Relaxed structures from a DFT study of Si on Al's site in Al2O3 (C2/m)

They can include metastable forms and reference structures, such as a clean host or a free molecule. Learned potentials proposed many of the starting structures, and made any amorphous part.

A periodic cell (Al75O114Si, charge -1), relaxed in HSE06:
190
Lattice="1.3533 11.64 -5.4554 -10.4556 5.82 -5.4297 3.1978 7.275 10.8979" pbc="T T T"
Al -8.43 17.46 -9.269
O -8.191 11.642 -7.55
O -8.046 14.545 -7.561
O -8.039 17.461 -7.56
Al -5.329 12.845 -7.091
Al -5.207 15.901 -7.056
O -4.32 14.409 -6.785
Al -8.352 10.179 -6.414
Al -8.358 13.094 -6.409
Al -2.48 14.506 -6.444
Al -8.341 15.999 -6.424
O -0.549 11.636 -5.801
O -6.511 16 -5.806
O -6.505 18.907 -5.804
O -6.544 10.094 -5.72
O -6.56 13.139 -5.739
O -8.527 8.702 -5.057
O -2.541 10.158 -5.054
O -2.55 13.104 -5.059
O -8.525 14.572 -5.056
O -2.604 15.996 -5.079
O -8.516 11.631 -5.045
Al -6.659 5.819 -4.444
Al -6.669 8.724 -4.429
Al -0.739 10.17 -4.433
Al -6.681 11.63 -4.439
Al -0.75 13.108 -4.436
Al -6.671 14.534 -4.443
Al -6.662 17.45 -4.449
Al -6.658 20.366 -4.443
O -4.816 8.717 -4.111
O 1.099 10.18 -4.123
O -4.828 11.637 -4.13
O 1.084 13.093 -4.116
O -4.823 14.549 -4.111
O -4.824 17.461 -4.117
Al -3.886 10.181 -3.863
Al -3.884 13.09 -3.858
Al -3.888 7.269 -3.823
Al -3.893 16.002 -3.832
O -6.963 4.362 -3.312
O -6.969 7.261 -3.299
O -1.054 8.721 -3.304
O -6.987 10.178 -3.275
O -1.053 11.639 -3.311
O -6.99 13.088 -3.283
O -1.059 14.56 -3.307
O -6.974 16.004 -3.306
O -6.977 18.914 -3.305
O -6.957 21.817 -3.309
O -3.502 4.339 -2.114
O -3.493 7.255 -2.117
O -3.495 10.178 -2.139
O -3.491 13.091 -2.137
O -3.489 16.003 -2.128
O -3.494 18.915 -2.126
Al -0.69 2.904 -1.612
Al -0.65 5.819 -1.611
Al -6.562 7.229 -1.594
Al -0.667 8.737 -1.6
Al -6.562 10.167 -1.586
Al -0.661 11.647 -1.606
Al -6.568 13.085 -1.592
Al -0.65 14.561 -1.61
Al -6.569 16.002 -1.602
Al -0.658 17.477 -1.624
Al -6.567 18.915 -1.599
Al -6.579 21.823 -1.596
O 0.247 4.346 -1.305
O -5.645 5.759 -1.308
O 0.247 7.288 -1.287
O -5.637 8.701 -1.304
O 0.267 10.192 -1.315
O -5.632 11.63 -1.301
O 0.274 13.101 -1.315
O -5.638 14.546 -1.309
O 0.277 16.02 -1.326
O -5.636 17.459 -1.315
O -5.631 20.37 -1.319
Al -3.802 5.794 -0.983
Al -3.796 8.722 -0.996
Al -3.791 11.636 -1.003
Al 2.118 13.095 -0.996
Al -3.796 14.548 -0.998
Al -3.788 17.459 -0.986
Al -3.786 20.375 -0.993
O -1.963 5.815 -0.369
O -1.97 8.735 -0.365
O -1.962 11.642 -0.367
O -1.952 14.547 -0.375
O -1.955 17.463 -0.396
O -1.959 2.914 -0.346
O -7.86 10.183 -0.345
O -7.862 13.102 -0.35
O -3.95 7.269 0.376
O -3.949 10.188 0.37
O 1.958 11.643 0.368
O -3.943 13.1 0.371
O 1.968 14.545 0.368
O -3.942 16 0.364
O -3.946 18.906 0.382
O -3.946 21.837 0.353
Al -2.116 4.361 0.989
Al -2.118 7.275 0.993
Al -2.121 10.193 0.999
Al -8.016 11.64 1.014
Al -2.113 13.1 1.005
Al -2.078 15.977 0.959
Al -2.108 18.928 0.998
O -0.278 4.369 1.34
O -0.281 7.279 1.337
O -6.171 8.729 1.332
O -0.281 10.196 1.326
O -6.171 11.644 1.33
O -0.266 13.099 1.318
O -6.17 14.556 1.328
O -0.236 15.998 1.292
O -6.173 17.457 1.314
O -0.251 18.918 1.322
O -6.168 20.379 1.318
Al 0.656 2.913 1.62
Al 0.656 5.824 1.624
Al -5.24 7.273 1.624
Al 0.651 8.738 1.616
Al -5.241 10.188 1.619
Al 0.664 11.644 1.611
Al -5.237 13.1 1.62
Al 0.675 14.55 1.613
Al -5.23 16.009 1.619
Al 0.675 17.458 1.622
Al -5.251 18.918 1.627
Al -5.218 21.821 1.623
O -2.424 5.823 2.128
O -2.422 8.738 2.129
O -2.421 11.654 2.136
O -2.407 14.558 2.124
O -2.328 17.387 2.071
O -2.402 20.419 2.057
O 1.061 2.913 3.327
O 1.061 5.831 3.329
O 1.055 8.75 3.322
O -4.834 10.19 3.32
O 1.045 11.673 3.322
O -4.847 13.099 3.33
O 1.007 14.599 3.334
O -4.841 16.007 3.329
O 1.197 17.439 3.297
O 1.181 20.382 3.304
Al -2.01 8.759 3.833
Al -2.011 11.706 3.843
Al -2.034 14.695 3.839
Si -2.159 17.803 3.759
O -1.08 7.296 4.125
O -1.088 10.228 4.122
O -6.983 11.631 4.138
O -1.11 13.191 4.13
O -6.989 14.555 4.14
O -1.208 16.256 4.085
O -0.812 18.857 4.166
Al 0.911 18.911 4.437
Al 0.763 4.374 4.46
Al 0.759 7.289 4.46
Al 0.752 10.207 4.456
Al -5.143 11.639 4.465
Al 0.733 13.134 4.461
Al -5.147 14.558 4.476
Al 0.716 16.073 4.456
O -3.31 8.735 5.054
O 2.588 10.198 5.069
O -3.306 11.653 5.085
O 2.583 13.113 5.068
O -3.317 14.551 5.096
O 2.602 15.994 5.092
O 0.613 5.826 5.82
O 0.609 8.739 5.816
O 0.603 11.661 5.817
O -5.302 13.092 5.831
O 0.585 14.574 5.813
Al 2.442 8.738 6.439
Al -3.446 10.199 6.436
Al 2.441 11.65 6.435
Al 2.443 14.564 6.431
O -1.599 10.186 6.76
O -1.618 13.088 6.782
Al -0.676 8.733 7.08
Al -0.682 11.637 7.074
O 2.151 7.279 7.573
O 2.137 10.195 7.568
O 2.14 13.104 7.575
Al 2.561 7.273 9.276

A periodic cell (Al75O114Si, charge +1), relaxed in HSE06:
190
Lattice="1.3533 11.64 -5.4554 -10.4556 5.82 -5.4297 3.1978 7.275 10.8979" pbc="T T T"
Al -8.43 14.55 -9.272
Al -8.428 17.462 -9.271
O -8.044 11.643 -7.572
O -8.026 14.546 -7.564
O -8.028 17.459 -7.564
Al -5.242 13.089 -7.057
Al -5.218 15.995 -7.045
O -4.348 11.547 -6.793
O -4.293 14.525 -6.758
Al -8.365 10.186 -6.456
Al -8.35 13.097 -6.432
Al -2.448 14.543 -6.437
Al -8.342 16.006 -6.429
O -6.438 10.185 -5.937
O -0.593 11.636 -5.821
O -6.509 13.083 -5.799
O -6.509 16 -5.798
O -6.51 18.915 -5.799
O -8.468 8.756 -5.073
O -2.595 10.186 -5.091
O -8.471 11.614 -5.072
O -2.604 13.07 -5.09
O -8.495 14.542 -5.066
O -2.598 15.996 -5.073
Al -0.75 13.095 -4.456
Al -6.662 5.807 -4.434
Al -6.656 8.692 -4.424
Al -0.742 10.185 -4.447
Al -6.658 11.681 -4.424
Al -6.665 14.567 -4.434
Al -6.666 17.467 -4.435
Al -6.661 20.372 -4.443
O -4.815 8.726 -4.144
O 1.094 10.186 -4.131
O -4.816 11.644 -4.144
O 1.096 13.099 -4.138
O -4.821 14.554 -4.11
O -4.822 17.463 -4.106
Al -3.883 7.271 -3.825
Al -3.887 10.185 -3.832
Al -3.883 13.1 -3.827
Al -3.885 16.01 -3.818
O -6.97 4.357 -3.299
O -6.97 7.264 -3.297
O -1.069 8.732 -3.323
O -6.933 10.186 -3.349
O -1.062 11.64 -3.323
O -6.972 13.108 -3.296
O -1.071 14.544 -3.323
O -6.978 16.013 -3.299
O -6.981 18.922 -3.301
O -6.971 21.827 -3.306
O -3.494 4.354 -2.118
O -3.487 7.271 -2.12
O -3.489 10.183 -2.129
O -3.484 13.093 -2.123
O -3.479 16.01 -2.108
O -3.476 18.911 -2.109
Al -0.68 5.822 -1.614
Al -6.569 7.267 -1.586
Al -0.668 8.729 -1.612
Al -6.571 10.185 -1.615
Al -0.662 11.638 -1.612
Al -6.569 13.102 -1.587
Al -0.663 14.547 -1.617
Al -6.576 16.01 -1.592
Al -0.672 17.458 -1.601
Al -6.573 18.918 -1.596
Al -6.553 21.826 -1.602
O 0.257 4.366 -1.328
O -5.637 5.81 -1.302
O 0.266 7.271 -1.324
O -5.638 8.729 -1.321
O 0.272 10.182 -1.327
O -5.637 11.641 -1.322
O 0.273 13.094 -1.327
O -5.634 14.558 -1.302
O 0.266 16.004 -1.319
O -5.639 17.464 -1.299
O -5.627 20.367 -1.306
Al -3.797 5.815 -0.981
Al -3.794 8.728 -0.984
Al -3.793 11.636 -0.988
Al 2.115 13.095 -1.001
Al -3.794 14.546 -0.987
Al -3.801 17.461 -0.974
Al -3.788 20.375 -0.99
O -1.968 2.895 -0.366
O -1.965 5.814 -0.359
O -1.96 8.728 -0.365
O -7.859 10.186 -0.359
O -1.958 11.64 -0.367
O -1.957 14.552 -0.364
O -7.866 13.097 -0.348
O -1.955 17.458 -0.313
O -3.948 7.273 0.38
O -3.945 10.186 0.372
O 1.959 11.64 0.363
O -3.944 13.1 0.376
O 1.957 14.556 0.361
O -3.938 16.018 0.4
O -3.936 18.902 0.4
O -3.938 21.821 0.378
Al -2.116 4.364 1.003
Al -2.113 7.271 1.002
Al -2.111 10.182 0.998
Al -8.013 11.64 1.01
Al -2.11 13.085 0.996
Al -2.106 15.977 0.981
Al -2.106 18.939 0.982
O -0.268 4.361 1.316
O -0.265 7.268 1.318
O -6.171 8.729 1.341
O -0.269 10.184 1.32
O -6.172 11.641 1.335
O -0.27 13.097 1.32
O -6.183 14.546 1.335
O -0.28 16.013 1.335
O -6.189 17.462 1.336
O -0.281 18.905 1.337
O -6.177 20.376 1.333
Al 0.677 2.914 1.605
Al 0.67 5.814 1.604
Al -5.235 7.275 1.635
Al 0.663 8.728 1.61
Al -5.236 10.186 1.622
Al 0.665 11.64 1.609
Al -5.238 13.096 1.624
Al 0.662 14.553 1.604
Al -5.258 16.004 1.62
Al 0.676 17.459 1.605
Al -5.255 18.917 1.621
O -2.425 5.816 2.145
O -2.418 8.728 2.135
O -2.418 11.641 2.136
O -2.415 14.555 2.134
O -2.416 20.361 2.137
O -2.415 17.459 2.245
O 1.078 2.912 3.313
O 1.074 5.817 3.312
O 1.06 8.731 3.319
O -4.83 10.186 3.331
O 1.055 11.65 3.319
O -4.826 13.101 3.331
O 1.023 14.576 3.323
O -4.845 16.005 3.324
O 1.058 17.46 3.32
O 1.024 20.345 3.326
Al -2.015 8.732 3.84
Al -2.017 11.646 3.843
Al -2.042 14.554 3.838
Si -2.02 17.459 3.831
O -1.089 7.272 4.14
O -1.087 10.19 4.134
O -6.975 11.642 4.145
O -1.095 13.117 4.135
O -6.984 14.556 4.146
O -1.15 16.097 4.104
Al 0.762 4.364 4.451
Al 0.758 7.274 4.45
Al 0.754 10.188 4.453
Al -5.136 11.642 4.466
Al 0.75 13.101 4.454
Al -5.146 14.551 4.464
Al 0.796 16.018 4.465
Al 0.796 18.902 4.467
O -3.308 8.727 5.094
O 2.583 10.189 5.081
O -3.308 11.643 5.096
O 2.582 13.11 5.075
O -3.308 14.562 5.097
O 2.603 16.011 5.075
O 0.607 5.818 5.814
O 0.598 8.726 5.82
O 0.597 11.648 5.818
O -5.291 13.101 5.832
O 0.592 14.576 5.805
Al 2.429 8.728 6.443
Al 2.424 11.64 6.442
Al 2.439 14.552 6.441
Al -3.463 10.188 6.456
O -1.625 10.181 6.781
O -1.623 13.094 6.782
Al -0.694 8.725 7.064
Al -0.69 11.636 7.071
O 2.125 7.273 7.583
O 2.115 10.182 7.58
O 2.116 13.101 7.575
Al 2.547 7.275 9.284
Al 2.522 10.183 9.285

A periodic cell (Al75O114Si, charge +1), relaxed in HSE06:
190
Lattice="1.3533 11.64 -5.4554 -10.4556 5.82 -5.4297 3.1978 7.275 10.8979" pbc="T T T"
Al -8.429 14.551 -9.274
Al -8.427 17.463 -9.273
O -8.043 11.644 -7.574
O -8.025 14.547 -7.566
O -8.027 17.461 -7.566
Al -5.242 13.09 -7.059
Al -5.217 15.996 -7.047
O -4.348 11.548 -6.795
O -4.293 14.526 -6.759
Al -8.364 10.187 -6.457
Al -8.349 13.099 -6.434
Al -2.447 14.544 -6.439
Al -8.341 16.007 -6.43
O -6.437 10.186 -5.939
O -0.593 11.637 -5.823
O -6.508 13.084 -5.8
O -6.509 16.001 -5.8
O -6.509 18.917 -5.8
O -8.467 8.757 -5.075
O -2.594 10.187 -5.093
O -8.47 11.615 -5.074
O -2.603 13.071 -5.092
O -8.495 14.543 -5.068
O -2.597 15.997 -5.075
Al -0.749 13.096 -4.458
Al -6.661 5.808 -4.436
Al -6.655 8.693 -4.426
Al -0.742 10.187 -4.449
Al -6.657 11.682 -4.425
Al -6.664 14.568 -4.436
Al -6.665 17.468 -4.437
Al -6.66 20.373 -4.445
O -4.815 8.727 -4.146
O 1.095 10.187 -4.133
O -4.815 11.645 -4.146
O 1.097 13.1 -4.14
O -4.82 14.555 -4.112
O -4.822 17.464 -4.108
Al -3.882 7.272 -3.827
Al -3.886 10.186 -3.834
Al -3.883 13.101 -3.829
Al -3.884 16.011 -3.82
O -6.933 10.187 -3.35
O -6.969 4.358 -3.301
O -6.97 7.265 -3.299
O -1.068 8.733 -3.324
O -1.061 11.641 -3.325
O -6.971 13.109 -3.298
O -1.071 14.545 -3.324
O -6.977 16.014 -3.301
O -6.98 18.924 -3.303
O -6.97 21.828 -3.307
O -3.493 4.355 -2.12
O -3.486 7.272 -2.122
O -3.488 10.184 -2.131
O -3.484 13.094 -2.125
O -3.479 16.011 -2.11
O -3.475 18.912 -2.111
Al -0.679 5.823 -1.616
Al -6.569 7.269 -1.587
Al -0.667 8.73 -1.614
Al -6.57 10.186 -1.617
Al -0.661 11.639 -1.614
Al -6.568 13.103 -1.589
Al -0.662 14.548 -1.619
Al -6.575 16.011 -1.594
Al -0.671 17.459 -1.603
Al -6.572 18.919 -1.598
Al -6.552 21.827 -1.604
O 0.258 4.367 -1.33
O -5.637 5.812 -1.304
O 0.267 7.272 -1.326
O -5.637 8.73 -1.323
O 0.273 10.183 -1.329
O -5.636 11.642 -1.324
O 0.274 13.095 -1.329
O -5.633 14.559 -1.304
O 0.267 16.005 -1.321
O -5.638 17.465 -1.301
O -5.627 20.368 -1.308
Al -3.796 5.816 -0.982
Al -3.793 8.729 -0.986
Al -3.792 11.637 -0.99
Al 2.116 13.096 -1.003
Al -3.793 14.547 -0.989
Al -3.801 17.462 -0.975
Al -3.788 20.376 -0.991
O -1.967 2.897 -0.368
O -1.964 5.815 -0.361
O -1.959 8.729 -0.367
O -7.858 10.187 -0.361
O -1.957 11.641 -0.368
O -1.956 14.553 -0.366
O -7.865 13.098 -0.35
O -1.954 17.46 -0.315
O -3.947 7.274 0.378
O -3.945 10.187 0.37
O 1.96 11.641 0.361
O -3.944 13.1 0.374
O 1.958 14.557 0.36
O -3.937 16.019 0.398
O -3.935 18.903 0.398
O -3.938 21.822 0.376
Al -2.115 4.365 1.002
Al -2.112 7.272 1.001
Al -2.11 10.183 0.996
Al -8.012 11.641 1.008
Al -2.109 13.086 0.994
Al -2.105 15.978 0.979
Al -2.105 18.94 0.98
O -0.268 4.362 1.314
O -0.264 7.269 1.316
O -6.17 8.73 1.339
O -0.268 10.185 1.318
O -6.171 11.642 1.333
O -0.27 13.098 1.318
O -6.182 14.547 1.334
O -0.279 16.014 1.333
O -6.188 17.463 1.334
O -0.28 18.906 1.335
O -6.176 20.377 1.331
Al 0.678 2.915 1.604
Al 0.671 5.815 1.603
Al -5.234 7.276 1.633
Al 0.664 8.729 1.608
Al -5.235 10.187 1.62
Al 0.666 11.641 1.607
Al -5.237 13.097 1.622
Al 0.663 14.554 1.602
Al -5.257 16.005 1.619
Al 0.677 17.46 1.603
Al -5.254 18.918 1.619
O -2.424 5.817 2.144
O -2.417 8.729 2.133
O -2.418 11.642 2.134
O -2.414 14.556 2.132
O -2.415 20.362 2.135
O -2.414 17.46 2.243
O 1.078 2.913 3.312
O 1.075 5.818 3.31
O 1.061 8.732 3.317
O -4.829 10.187 3.329
O 1.056 11.651 3.318
O -4.826 13.102 3.329
O 1.024 14.577 3.321
O -4.845 16.006 3.323
O 1.059 17.461 3.318
O 1.025 20.346 3.325
Al -2.014 8.733 3.838
Al -2.016 11.647 3.841
Al -2.042 14.555 3.836
Si -2.019 17.461 3.829
O -1.088 7.273 4.138
O -1.086 10.191 4.133
O -6.974 11.643 4.143
O -1.094 13.118 4.133
O -6.984 14.557 4.145
O -1.15 16.098 4.102
Al 0.763 4.365 4.45
Al 0.759 7.275 4.448
Al 0.755 10.189 4.451
Al -5.135 11.643 4.464
Al 0.751 13.102 4.452
Al -5.145 14.552 4.462
Al 0.796 16.019 4.463
Al 0.797 18.904 4.466
O -3.307 8.728 5.092
O 2.584 10.19 5.079
O -3.307 11.644 5.094
O 2.582 13.111 5.073
O -3.308 14.563 5.095
O 2.604 16.012 5.073
O 0.608 5.819 5.812
O 0.599 8.727 5.818
O 0.598 11.649 5.816
O -5.29 13.103 5.83
O 0.592 14.577 5.803
Al 2.43 8.729 6.441
Al 2.425 11.641 6.44
Al 2.44 14.553 6.44
Al -3.462 10.19 6.454
O -1.624 10.182 6.78
O -1.622 13.095 6.78
Al -0.693 8.726 7.062
Al -0.689 11.637 7.069
O 2.125 7.274 7.581
O 2.116 10.183 7.578
O 2.117 13.102 7.573
Al 2.548 7.276 9.282
Al 2.523 10.184 9.283

A periodic cell (Al75O114Si, net moment 1 μB), relaxed in HSE06:
190
Lattice="1.3533 11.64 -5.4554 -10.4556 5.82 -5.4297 3.1978 7.275 10.8979" pbc="T T T"
Al -8.422 14.548 -9.274
Al -8.428 17.462 -9.271
O -8.114 11.64 -7.561
O -8.034 14.542 -7.563
O -8.032 17.46 -7.563
Al -5.289 12.943 -7.076
Al -5.21 15.936 -7.052
O -4.316 14.444 -6.776
O -4.142 11.563 -6.738
Al -8.367 10.184 -6.432
Al -8.355 13.094 -6.42
Al -2.468 14.52 -6.441
Al -8.34 16.002 -6.428
O -6.478 10.135 -5.817
O -0.569 11.638 -5.81
O -6.533 13.104 -5.762
O -6.51 15.996 -5.803
O -6.507 18.911 -5.803
O -8.494 8.738 -5.069
O -2.562 10.174 -5.071
O -8.495 11.62 -5.058
O -2.573 13.087 -5.073
O -8.509 14.553 -5.063
O -2.604 15.994 -5.078
Al -6.66 5.814 -4.44
Al -6.653 8.714 -4.44
Al -0.739 10.179 -4.44
Al -6.671 11.658 -4.423
Al -0.748 13.102 -4.446
Al -6.666 14.549 -4.441
Al -6.664 17.458 -4.444
Al -6.659 20.37 -4.445
O -4.811 8.723 -4.127
O 1.098 10.183 -4.127
O -4.821 11.642 -4.133
O 1.093 13.098 -4.129
O -4.821 14.551 -4.111
O -4.824 17.463 -4.113
Al -3.885 7.269 -3.824
Al -3.882 10.184 -3.846
Al -3.881 13.096 -3.841
Al -3.89 16.007 -3.825
O -6.966 4.357 -3.307
O -6.967 7.267 -3.304
O -1.061 8.727 -3.314
O -6.958 10.182 -3.314
O -1.054 11.64 -3.316
O -6.981 13.099 -3.287
O -1.065 14.553 -3.315
O -6.976 16.007 -3.305
O -6.98 18.919 -3.305
O -6.964 21.824 -3.309
O -3.504 4.343 -2.116
O -3.491 7.261 -2.118
O -3.491 10.18 -2.133
O -3.487 13.094 -2.129
O -3.484 16.009 -2.118
O -3.486 18.914 -2.12
Al -0.671 5.822 -1.616
Al -6.566 7.245 -1.595
Al -0.667 8.733 -1.606
Al -6.565 10.174 -1.603
Al -0.659 11.643 -1.609
Al -6.566 13.095 -1.588
Al -0.656 14.556 -1.613
Al -6.573 16.007 -1.599
Al -0.664 17.47 -1.614
Al -6.572 18.918 -1.599
Al -6.568 21.827 -1.6
O 0.249 4.359 -1.32
O -5.645 5.778 -1.307
O 0.257 7.277 -1.308
O -5.638 8.712 -1.313
O 0.271 10.186 -1.322
O -5.634 11.634 -1.312
O 0.275 13.099 -1.322
O -5.635 14.554 -1.305
O 0.272 16.014 -1.325
O -5.639 17.463 -1.309
O -5.631 20.371 -1.314
Al -3.804 5.802 -0.982
Al -3.795 8.724 -0.991
Al -3.791 11.637 -0.995
Al 2.117 13.096 -1
Al -3.793 14.549 -0.991
Al -3.796 17.462 -0.982
Al -3.789 20.376 -0.994
O -1.965 2.907 -0.357
O -1.967 5.814 -0.366
O -1.965 8.731 -0.366
O -7.858 10.186 -0.354
O -1.959 11.642 -0.367
O -7.863 13.102 -0.35
O -1.954 14.553 -0.37
O -1.954 17.465 -0.357
O -3.951 7.271 0.377
O -3.947 10.188 0.371
O 1.959 11.641 0.364
O -3.943 13.102 0.374
O 1.963 14.552 0.363
O -3.94 16.013 0.381
O -3.943 18.906 0.386
O -3.941 21.828 0.366
Al -2.117 4.362 0.994
Al -2.117 7.274 0.997
Al -2.115 10.191 0.999
Al -8.013 11.642 1.011
Al -2.111 13.098 1.001
Al -2.091 15.986 0.976
Al -2.104 18.931 0.978
O -0.273 4.365 1.326
O -0.274 7.275 1.325
O -6.171 8.731 1.335
O -0.274 10.191 1.322
O -6.171 11.645 1.331
O -0.267 13.101 1.317
O -6.176 14.554 1.331
O -0.256 16.01 1.31
O -6.183 17.462 1.324
O -0.264 18.911 1.33
O -6.173 20.378 1.326
Al 0.67 2.915 1.611
Al 0.66 5.82 1.614
Al -5.239 7.276 1.628
Al 0.657 8.734 1.612
Al -5.238 10.188 1.62
Al 0.664 11.645 1.608
Al -5.237 13.101 1.621
Al 0.668 14.555 1.606
Al -5.244 16.01 1.619
Al 0.68 17.46 1.615
Al -5.252 18.918 1.622
O -2.424 5.82 2.135
O -2.419 8.735 2.13
O -2.418 11.652 2.135
O -2.409 14.562 2.128
O -2.367 17.427 2.146
O -2.404 20.381 2.091
O 1.071 2.914 3.319
O 1.067 5.826 3.319
O 1.056 8.743 3.319
O -4.833 10.19 3.325
O 1.048 11.667 3.32
O -4.838 13.102 3.329
O 1.006 14.596 3.328
O -4.841 16.012 3.326
O 1.138 17.453 3.308
O 1.109 20.362 3.315
Al -2.011 8.751 3.835
Al -2.014 11.686 3.842
Al -2.033 14.648 3.837
Si -2.113 17.665 3.802
O -1.084 7.288 4.131
O -1.089 10.216 4.126
O -6.979 11.638 4.141
O -1.105 13.167 4.132
O -6.986 14.559 4.142
O -1.2 16.215 4.087
Al 0.763 4.371 4.455
Al 0.759 7.284 4.454
Al 0.752 10.201 4.453
Al -5.139 11.642 4.465
Al 0.738 13.124 4.456
Al -5.144 14.556 4.468
Al 0.75 16.053 4.46
Al 0.853 18.906 4.455
O -3.309 8.731 5.071
O 2.585 10.196 5.073
O -3.307 11.65 5.09
O 2.58 13.115 5.069
O -3.312 14.561 5.094
O 2.6 16.003 5.082
O 0.612 5.824 5.816
O 0.604 8.734 5.816
O 0.598 11.657 5.816
O -5.295 13.099 5.83
O 0.584 14.58 5.806
Al 2.436 8.735 6.439
Al -3.454 10.19 6.446
Al 2.431 11.647 6.436
Al 2.44 14.561 6.432
O -1.612 10.182 6.769
O -1.62 13.091 6.781
Al -0.682 8.729 7.072
Al -0.688 11.636 7.071
O 2.14 7.278 7.577
O 2.124 10.191 7.572
O 2.124 13.105 7.571
Al 2.554 7.276 9.28
Al 2.512 10.182 9.284
